First-principles data

- Mo₂Co₃Al [Cmmm]: r2SCAN meta-GGA N(E) within ~0.2 eV of E_F 0.701 states/eV per atom
- Pb₃Si₆C [Imm2]: TASK N(E) within ~0.2 eV of E_F 0.141 states/eV per atom
- Pd₂CuIn [P4/mmm], (110)-plane biaxial strain: -2%: r²SCAN+SOC N(E) within ~0.2 eV of E_F 0.207 states/eV per atom, mean Fermi velocity ⟨v_F⟩ 6.533 10⁵ m/s
- Ba₅Mg [P-62m]: r²SCAN+SOC N(E) within ~0.2 eV of E_F 1.312 states/eV per atom, ΔE (vs. C2/m phase) 52.37 meV/atom